{"compound": "trigonal PtS2O6F2", "space_group": "P-3, #147", "method": "HSE", "theoretical single-layer band gap [eV]": 3.39}
{"compound": "monoclinic As2Se3", "space_group": "P2_1/m, #11", "method": "HSE", "theoretical single-layer band gap [eV]": 1.30}
{"compound": "InBr3", "space_group": "C2/m", "method": "HSE", "theoretical single-layer band gap [eV]": 4.22}
{"compound": "Ta2Te2Se", "space_group": "C2/m", "method": "r²SCAN+rVV10", "theoretical single-layer band gap [eV]": 0.00}
{"compound": "monoclinic SrNi2Te3O8Cl2", "space_group": "P2_1/c, #14", "method": "r²SCAN+U+rVV10", "theoretical single-layer band gap [eV]": 3.67, "theoretical smallest direct gap of the isolated layer [eV]": 3.70, "theoretical single-layer band gap including spin-orbit interaction [eV]": 3.60}
{"compound": "rhombohedral NbS2", "space_group": "R3m, #160", "method": "HSE", "theoretical single-layer band gap [eV]": 0.69}
{"compound": "monoclinic HgAs2", "space_group": "C2/m, #12", "method": "HSE", "theoretical single-layer band gap [eV]": 0.53}
{"compound": "GeO", "space_group": "Pca21", "method": "r²SCAN+rVV10", "theoretical single-layer band gap [eV]": 3.65, "theoretical smallest direct gap of the isolated layer [eV]": 3.84}
{"compound": "BiIn2AlSe6", "space_group": "C2/c", "method": "r²SCAN+rVV10", "theoretical single-layer band gap [eV]": 1.92, "theoretical smallest direct gap of the isolated layer [eV]": 2.06, "theoretical single-layer band gap including spin-orbit interaction [eV]": 1.63}
{"compound": "Sn3TeSeS", "space_group": "P21/m", "method": "HSE", "theoretical single-layer band gap [eV]": 1.50}
{"compound": "triclinic C10H12CdN4O4", "space_group": "P-1, #2", "method": "HSE", "theoretical single-layer band gap [eV]": 5.04}
{"compound": "monoclinic SrC", "space_group": "C2/m, #12", "method": "r²SCAN+rVV10", "theoretical single-layer band gap [eV]": 0.00}
{"compound": "orthorhombic ordered CoTeBr0.5Cl0.5", "space_group": "Pmm2, #25", "method": "HSE", "theoretical single-layer band gap [eV]": 0.00}
{"compound": "CoTiSe4", "space_group": "P2/m", "method": "r²SCAN+rVV10", "theoretical single-layer band gap [eV]": 0.00}
{"compound": "monoclinic TcO3F", "space_group": "P2_1/c, #14", "method": "HSE", "theoretical single-layer band gap [eV]": 4.05}
{"compound": "monoclinic C12H14O4Zn", "space_group": "Cc, #9", "method": "HSE", "theoretical single-layer band gap [eV]": 6.29}